DFT results

Crystal; Space group; Functional; Remark; Highest phonon wavenumber at q = 0 (without LO–TO splitting) [cm⁻¹]
molybdenum manganese nitride (Mo3MnN4); #10; SevenNet-0 (machine-learned potential); without LO-TO splitting; 603